DFT results

DFT-r2SCAN run on RuAl (Pm-3m), free-standing 0.63 nm thick (110) film, 3 atomic layers, with 7.9 F atoms/nm² adsorbed in an ordered layer on the top face (remark: not checked against measurements) finished: adsorption energy per F atom relative to ½ F2 (negative = bound, no ZPE) = -3.75 eV
PBEsol on rescaled r²SCAN geometries run on Ir (Fm-3m), suspended (111)-oriented film, 1.78 nm in thickness,, 8 layers of atoms, upper face decorated with ordered fluorine adatoms at an areal density of 7.8 nm⁻² (remark: not checked against measurements) finished: adsorption energy per F atom relative to ½ F2 (negative = bound, no ZPE) = -2.36 eV
PBEsol on rescaled r²SCAN geometries run on Ru (P6_3/mmc), suspended (0001)-oriented film, 1.71 nm in thickness,, 8 layers of atoms, upper face decorated with ordered fluorine adatoms at an areal density of 7.9 nm⁻² (remark: not checked against measurements) finished: adsorption energy per F atom relative to ½ F2 (negative = bound, no ZPE) = -3.01 eV
PBEsol on rescaled r²SCAN geometries run on Mo (Im-3m), suspended (110)-oriented film, 0.67 nm in thickness,, 3 layers of atoms, upper face decorated with ordered fluorine adatoms at an areal density of 7.1 nm⁻² (remark: not checked against measurements) finished: adsorption energy per F atom relative to ½ F2 (negative = bound, no ZPE) = -4.09 eV
RPBE on rescaled r²SCAN geometries run on MoSi2 (I4/mmm), suspended (001)-oriented film, 1.17 nm in thickness,, 9-atomic-layer slab, Si-terminated on both sides, unrelaxed spacing of 1.29 Å to the subsurface Mo layer, ordered F adlayer of 9.7 atoms/nm² on the top surface (remark: not checked against measurements) finished: adsorption energy per F atom relative to ½ F2 (negative = bound, no ZPE) = -4.10 eV
PBEsol on rescaled r²SCAN geometries run on Al3Sc (Pm-3m), suspended (111)-oriented film, 0.71 nm in thickness,, 3 layers of atoms, upper face decorated with ordered fluorine adatoms at an areal density of 3.5 nm⁻² (remark: not checked against measurements) finished: adsorption energy per F atom relative to ½ F2 (negative = bound, no ZPE) = -4.47 eV